| formula | case | method | remark | result |
|---|---|---|---|---|
| amorphous Ga-Zn oxide (Ga:Zn = 2:1) | H on metal at interstitial H (charge -1) | LAK on r2SCAN geometries | such values missed their lab check, which had only other elements; a learned potential made the glass; most sites include a lasting rearrangement of the glass; most sites probably have a lower form | unsigned quadrupolar coupling C_Q of the ²H nucleus, average of 6 sites 0.070 MHz; min abs(C_Q) for ²H over 6 sites 0.048 MHz; max abs(C_Q) for ²H over 6 sites 0.091 MHz; 1σ scatter of absolute ²H C_Q values over 6 sites 0.017 MHz |
| amorphous Ga2O3 | H on metal at an O vacancy holding one H (charge +1) | HSE06 on r2SCAN geometries | such values missed their lab check, which had only other elements; a learned potential made the glass; some sites include a lasting rearrangement of the glass | unsigned quadrupolar coupling C_Q of the ²H nucleus, average of 12 sites 0.075 MHz; min abs(C_Q) for ²H over 12 sites 0.051 MHz; max abs(C_Q) for ²H over 12 sites 0.086 MHz; 1σ scatter of absolute ²H C_Q values over 12 sites 0.010 MHz; size of the quadrupole coupling C_Q of ²H (mean over the 4 sites where it's bonded to 1 Ga) 0.077 MHz; size of the quadrupole coupling C_Q of ²H (mean over the 7 sites where it's bonded to 2 Ga) 0.075 MHz |
| a-In–Ga–Zn–O with cation ratio In:Ga:Zn = 2:1:1 | H on metal at interstitial H (charge -1) | LAK on r2SCAN geometries | such values missed their lab check, which had only other elements; a learned potential made the glass; some sites include a lasting rearrangement of the glass; most sites probably have a lower form | size of the quadrupole coupling C_Q of ²H (mean over the 5 sites where it's bonded to 1 In and 1 Ga) 0.054 MHz; size of the quadrupole coupling C_Q of ²H (mean over the 5 sites where it's bonded to 1 In and 1 Zn) 0.060 MHz |
| InGaZnO4 in the amorphous phase | H on metal at interstitial H (charge -1) | LAK on r2SCAN geometries | such values missed their lab check, which had only other elements; a learned potential made the glass; some sites aren't minima in HSE06; some sites include a lasting rearrangement of the glass; most sites probably have a lower form | unsigned quadrupolar coupling C_Q of the ²H nucleus, average of 63 sites 0.064 MHz; min abs(C_Q) for ²H over 63 sites 0.025 MHz; max abs(C_Q) for ²H over 63 sites 0.108 MHz; 1σ scatter of absolute ²H C_Q values over 63 sites 0.017 MHz; size of the quadrupole coupling C_Q of ²H (mean over the 4 sites where it's bonded to 1 Ga) 0.076 MHz; size of the quadrupole coupling C_Q of ²H (mean over the 15 sites where it's bonded to 1 Ga and 1 Zn) 0.067 MHz |
| a-In–Ga–Zn–O with cation ratio In:Ga:Zn = 3:1:2 | hydroxyl's H at an O vacancy holding two H (charge +2) | DFT-r2SCAN | such values missed their lab check, which had only other elements; a learned potential made the glass; some sites include a lasting rearrangement of the glass | unsigned quadrupolar coupling C_Q of the ²H nucleus, average of 5 sites 0.226 MHz; min abs(C_Q) for ²H over 5 sites 0.140 MHz; max abs(C_Q) for ²H over 5 sites 0.303 MHz; 1σ scatter of absolute ²H C_Q values over 5 sites 0.066 MHz |
| amorphous oxide of In and Zn in the atomic ratio 1:3 | H on metal at an O vacancy holding one H (charge +1) | HSE06 on r2SCAN geometries | such values missed their lab check, which had only other elements; a learned potential made the glass; some sites aren't minima in HSE06; some sites include a lasting rearrangement of the glass | unsigned quadrupolar coupling C_Q of the ²H nucleus, average of 12 sites 0.057 MHz; min abs(C_Q) for ²H over 12 sites 0.037 MHz; max abs(C_Q) for ²H over 12 sites 0.093 MHz; 1σ scatter of absolute ²H C_Q values over 12 sites 0.016 MHz; size of the quadrupole coupling C_Q of ²H (mean over the 6 sites where it's bonded to 1 In and 1 Zn) 0.060 MHz; size of the quadrupole coupling C_Q of ²H (mean over the 6 sites where it's bonded to 2 Zn) 0.055 MHz |
| amorphous oxide of Ga and Zn in the atomic ratio 1:2 | H on metal at an O vacancy holding two H (charge 0) | LAK on r2SCAN geometries | such values missed their lab check, which had only other elements; a learned potential made the glass; some sites include a lasting rearrangement of the glass | unsigned quadrupolar coupling C_Q of the ²H nucleus, average of 4 sites 0.065 MHz; min abs(C_Q) for ²H over 4 sites 0.043 MHz; max abs(C_Q) for ²H over 4 sites 0.103 MHz; 1σ scatter of absolute ²H C_Q values over 4 sites 0.026 MHz |
| a-In–Ga–Zn–O with cation ratio In:Ga:Zn = 5:1:6 | hydroxyl's H at interstitial H (charge +1) | HSE06 on r2SCAN geometries | such values missed their lab check, which had only other elements; a learned potential made the glass; some sites include a lasting rearrangement of the glass | unsigned quadrupolar coupling C_Q of the ²H nucleus, average of 16 sites 0.250 MHz; min abs(C_Q) for ²H over 16 sites 0.161 MHz; max abs(C_Q) for ²H over 16 sites 0.306 MHz; 1σ scatter of absolute ²H C_Q values over 16 sites 0.046 MHz; avg. absolute ²H QCC (C_Q, 8 sites, attached O bonded to 2 In + 1 Zn) 0.250 MHz; avg. absolute ²H QCC (C_Q, 5 sites, attached O bonded to 1 In + 2 Zn) 0.241 MHz |